Simulation summary

| Formula | Case | Method | Remark | Thermochemical reaction threshold ΔE(0 K) [eV] |
|---|---|---|---|---|
| Mo(CO)2⁺ + PF3 + 2e⁻ channel in electron ionization of gas-phase Mo(CO)2(PF3) | - | PBE0-D3(BJ)//ωB97X-D3(BJ) | not checked against measurements | 9.57 |
| the gas-phase ion-pair formation e⁻ + GeCl2(NEtMe) → GeCl(NEtMe)⁺ + Cl⁻ + e⁻ | - | PBE0-D3(BJ)//ωB97X-D3(BJ) | not checked against measurements | 6.74 |
| gas-phase dissociative electron attachment e⁻ + GaMe3(CO) → GaMe2(CO)⁻ + CH3 | - | CCSD(T)//ωB97X-D3(BJ) | not checked against measurements; spin-contaminated | 2.19 |
| RhH(PF3)3⁺ + PF3 + 2e⁻ channel in electron ionization of gas-phase RhH(PF3)4 | - | ωB97M-V//ωB97X-D3(BJ) | not checked against measurements | 9.61 |
| gas-phase ion-pair dissociation e⁻ + GeH3I → GeH3⁺ + I⁻ + e⁻ | - | PBE0-D3(BJ)//ωB97X-D3(BJ) | not checked against measurements | 7.90 |
| gas-phase dissociative ionization e⁻ + BH(OiPr) → BH + OiPr⁺ (rearranged) + 2 e⁻ | - | B2GP-PLYP-D3(BJ)//ωB97X-D3(BJ) | not checked against measurements | 10.89 |
| gas-phase dissociative electron attachment e⁻ + BCl2(StBu) → BCl(StBu)⁻ + Cl | - | PBE0-D3(BJ)//ωB97X-D3(BJ) | not checked against measurements | 3.98 |
| gas-phase dissociative ionization e⁻ + 4-MeOC6H4NH2 → C6H6NO⁺ (SMILES Nc1ccc([O])cc1) + CH3 + 2 e⁻ | parent molecule: 4-methoxyaniline | ωB97M-V//ωB97X-D3(BJ) | - | 9.46 |
| gas-phase dissociative ionization e⁻ + AlH(OiPr) → Al(OiPr) + H⁺ + 2 e⁻ | - | ωB97M-V//ωB97X-D3(BJ) | not checked against measurements | 14.74 |
| electron-impact dissociative attachment of AlH2 gas forming AlH and H⁻ | - | CCSD(T)//ωB97X-D3(BJ) | not checked against measurements | 1.31 |
| gas-phase electron-impact dissociative ionization e + NbO(OH)2 → Nb(OH)2⁺ + O + 2e | - | r2SCAN-D4//ωB97X-D3(BJ) | not checked against measurements | 14.74 |
| the gas-phase ion-pair formation e⁻ + AlMe2(NMe2) → AlMe2⁺ + NMe2⁻ + e⁻ | - | PBE0-D3(BJ)//ωB97X-D3(BJ) | not checked against measurements | 9.65 |
| gas-phase dissociative ionization e⁻ + LaH(vinyl)2 → LaH(vinyl) + C2H3⁺ + 2 e⁻ | - | PBE0-D3(BJ)//ωB97X-D3(BJ) | not checked against measurements | 11.94 |
| SnH(CO)⁻ formation by electron attachment to gas-phase SnH2(CO) with loss of a neutral hydrogen atom | - | ωB97M-V//ωB97X-D3(BJ) | not checked against measurements | 1.45 |
| gas-phase ion-pair dissociation e⁻ + AlH3(NH3) → AlH2(NH3)⁺ + H⁻ + e⁻ | - | CCSD(T)//ωB97X-D3(BJ) | not checked against measurements | 8.53 |
| the gas-phase dissociative electron attachment e⁻ + SbCl2(NCO) → SbCl(NCO) + Cl⁻ | - | B2GP-PLYP-D3(BJ)//ωB97X-D3(BJ) | not checked against measurements | -0.16 |